DFT results

CuAl2-type Ta$_2$Ni, point defect $\mathrm{Au_{Ni}}$, sublattice concentration 1/8 by HSE06 => density of states N(E) averaged over approximately E$_F$ ± 0.4 eV 0.635 states/eV per atom
PdAl$_2$ [Fm$\bar{3}$m] by HISS => density of states N(E) averaged over approximately E$_F$ ± 0.4 eV 0.329 states/eV per atom
Ir$_3$CoSi$_2$ [Pmc2$_1$] by PBEsol => density of states N(E) averaged over approximately E$_F$ ± 0.4 eV 0.649 states/eV per atom, spin polarization near the Fermi level -4.23 %, largest local spin magnetic moment μ$_{spin}$ 0.450 Bohr magnetons
Sc2WRh9 [P4/mmm], Nb substituting for W, 1 in 4 by r2SCAN+SOC => density of states N(E) averaged over approximately E$_F$ ± 0.4 eV 0.829 states/eV per atom
MgScPd6 [P4/mmm], neutral Pd-on-Mg antisite, 32-atom cell by r2SCAN => density of states N(E) averaged over approximately E$_F$ ± 0.4 eV 0.801 states/eV per atom
AgAl$_5$ [P$\bar{3}$m1] by LDA => density of states N(E) averaged over approximately E$_F$ ± 0.4 eV 0.377 states/eV per atom
Zr3MoRu2Si3 [Cm], Ta substituting for Zr (site 1 of 2), 1 in 9 by PBEsol => density of states N(E) averaged over approximately E$_F$ ± 0.4 eV 0.391 states/eV per atom
Li$_2$IrSi$_3$ [P6$_3$/mmc] by r2SCAN+SOC => density of states N(E) averaged over approximately E$_F$ ± 0.4 eV 0.267 states/eV per atom
Ti4Co7Ge3Si3 [R3m] by MS0 => density of states N(E) averaged over approximately E$_F$ ± 0.4 eV 0.754 states/eV per atom
NbV$_4$In [F$\bar{4}$3m], neutral point defect $\mathrm{Va_{In}}$, supercell of 24 atoms by HSE06 (remark: doubtful: the average over energy may be far from the value at the Fermi level itself, and can even change the other way) => density of states N(E) averaged over approximately E$_F$ ± 0.4 eV 0.758 states/eV per atom
Ru$_7$IrSi$_8$ [Fmmm], neutral point defect $\mathrm{Ir_{Si}}$ (next to 8 Ru), supercell of 32 atoms by HISS (remark: doubtful) => density of states N(E) averaged over approximately E$_F$ ± 0.4 eV 0.192 states/eV per atom
HfPdZn$_4$ [P4/mmm], neutral point defect $\mathrm{v_{Zn}}$ (13-fold site), supercell of 24 atoms by PBEsol => density of states N(E) averaged over approximately E$_F$ ± 0.4 eV 0.504 states/eV per atom
Ni$_6$InSn [P$\bar{6}$m2], point defect $\mathrm{Pd_{Ni}}$ (site 2 of 2), sublattice concentration 1/18 by r2SCAN => density of states N(E) averaged over approximately E$_F$ ± 0.4 eV 1.036 states/eV per atom
Ca3Cu4Si2 [C2/m], neutral Si interstitial, 27-atom cell by r2SCAN+rVV10 => density of states N(E) averaged over approximately E$_F$ ± 0.4 eV 0.369 states/eV per atom
LaRu2Ga2B [P4/mmm] by r2SCAN+D3(BJ) => density of states N(E) averaged over approximately E$_F$ ± 0.4 eV 0.311 states/eV per atom
2H-niobium(IV) sulfide [P6$_3$/mmc], point defect $\mathrm{Bi_{S}}$, sublattice concentration 1/16 by GFN1-xTB (tight binding) => density of states N(E) averaged over approximately E$_F$ ± 0.4 eV 0.886 states/eV per atom
Sr$_8$RhAu$_2$ [C2/m] by BEEF-vdW => density of states N(E) averaged over approximately E$_F$ ± 0.4 eV 0.738 states/eV per atom
PtPdNi$_2$Si$_2$ [P4mm] by vdW-DF-C09 => density of states N(E) averaged over approximately E$_F$ ± 0.4 eV 0.209 states/eV per atom
Mg$_3$RuZn$_8$ [P3m1] by r2SCAN => density of states N(E) averaged over approximately E$_F$ ± 0.4 eV 0.234 states/eV per atom
NbWV$_2$S$_8$ [Pmm2], neutral point defect $\mathrm{Nb_{i}}$, supercell of 24 atoms by rVV10 => density of states N(E) averaged over approximately E$_F$ ± 0.4 eV 0.322 states/eV per atom, net spin magnetisation per cell 0.000 Bohr magnetons, largest local spin magnetic moment μ$_{spin}$ 0.000 Bohr magnetons
MgNi₂AuN [P4/mmm, no. 123], arsenic replacing nitrogen, 25% As by mBEEF => density of states N(E) averaged over approximately E$_F$ ± 0.4 eV 0.482 states/eV per atom
ZrFeNi$_2$Pd$_2$ [Imm2] by LAK => density of states N(E) averaged over approximately E$_F$ ± 0.4 eV 0.715 states/eV per atom, spin polarization near the Fermi level -55.30 %, largest local spin magnetic moment μ$_{spin}$ 3.297 Bohr magnetons
TiNbCo$_6$ [Fm$\bar{3}$m], point defect $\mathrm{Zr_{Ti}}$, sublattice concentration 1/4 by r2SCAN+SOC => density of states N(E) averaged over approximately E$_F$ ± 0.4 eV 0.983 states/eV per atom
U$_3$Ga$_5$ [Cmmm] by HSE06 => density of states N(E) averaged over approximately E$_F$ ± 0.4 eV 0.839 states/eV per atom